Calculated properties

We ran PBEsol on lead at the coincidence-lattice interface of copper (111) with the nitrogen-terminated (111) face of TiN (one solute per 0.66 nm² of interface, lattice-matched at 4:3 surface cells with a 30° twist, mismatch strain of -2.4% and -2.4% taken up by TiN) (remark: not checked against measurements; an idealized interface, with no sites tried inside the TiN) and found that its minimum segregation energy over all sites, relative to a substitutional site in bulk Cu (negative if bound) is 0.05 eV.
When the ligand transfer F* + HBr → Br* + HF, which hands Br to a top Sc atom (originally bonded to 5 F) on 5-fold site on the ScF3(100) surface (1.62 nm² surface cell) is calculated with r2SCAN+rVV10 (remark: the saddle covers only a later part of the step; the saddle may be that of another motion), the ΔZPE from the path's initial state to the transition state is 0.04 eV and the ΔZPE of the transition state relative to the separated reactants is 0.10 eV.
When Er-substituted polar orthorhombic Hf0.5Zr0.5O2 with Er on 6.25% of cation sites and 1.56% of the O sites vacant to compensate it ((111) film, 0% biaxial strain, Hf15Zr15Er2O63 SQS cell, homogeneous polarization switching with polar and spacer layers interchanged) is calculated with r2SCAN+rVV10 (remark: not checked against measurements), the ferroelectric switching barrier is 48.5 meV per formula unit, the relative energy of the reversed state (initial state = 0, dopants not redistributed) is 15.6 meV per formula unit, the ferroelectric polarization Ps along c, half of the total reversal 2P_s is 48.9 μC/cm² and the OOP spontaneous polarization is 28.4 μC/cm².
When RuF5* → RuF4* + F* on Ru(0001) precovered with 11.8 F/nm² (surface cell area 1.02 nm²) is calculated with harmonic transition-state theory on r2SCAN+rVV10//rev-vdW-DF2 (remark: the same calculation in rev-vdW-DF2 missed its lab check on clean surfaces' barriers; the barrier may be too high, as the path starts above the reactants' lowest state; may be too fast, as any rise to the separated fragments isn't counted), the common logarithm of the reaction probability per surface collision from the gas phase at 300 °C, layer blocking not included is -5.2.
When the reaction Si-CH3 + HBr → Si-Br + CH4 of one molecule with one Si-CH3 bond in porous organosilicate glass (SiCOH) with two methyl groups to three Si (modelled as Si27C18O45H54) (mean over 3 typical bonds) is calculated with r2SCAN on r2SCAN+rVV10 geometries (remark: barely checked against measurements; the glass is a bond-switching model; probably about 0.2 eV too low, to judge by coupled cluster on molecules), the barrier height ΔE‡ relative to the infinitely separated molecule and glass is 1.74 eV and the activation energy relative to the molecule's lowest-energy state next to the bond is 1.94 eV.
When vacancy-assisted Ru migration in cubic RhAl (Pm-3m, #221) (Ru_Al + V_Al start, lowest-energy pair with Ru on the Rh site, rich limits from the elemental phases or spontaneous vacancy formation, competing phases ignored) is calculated with PBEsol on r2SCAN geometries (remark: the same calculation in r2SCAN missed its lab check; an upper bound; diffusion in real samples may be far faster), the Ea for diffusion, equilibrium cv, Rh-rich is 2.10 eV and the Ea for diffusion, equilibrium cv, Al-rich is 4.03 eV.
We ran HSE06 on Cu on Ge's site in rutile GeO2 (P42/mnm) (net spin 4 μB at charge +1 and 3 μB at charge 0) and found that its mass-weighted atomic displacement between the relaxed +1 and 0 charge states is 2.15 amu^½ Å and its max. atomic displacement, +1/0 is 0.18 Å.
When Mo_In in bixbyite In2O3 (C2-symmetric In site, charge +2, 1 unpaired electron, free-carrier scattering excluded, 1×10²⁰ defects cm⁻³, 300 K, RTA) is calculated with r2SCAN + T-matrix and Boltzmann transport (remark: this method missed its lab check on dopants that give free carriers; the defect's scattering is probably a little low; leaves out scattering by the defect's spin or reorientation), the phonon frequency at 50% thermal conductivity accumulation is 1.4 THz and the phonon mean free path ℓ at which the normalised accumulated κ is 50% is 130 nm.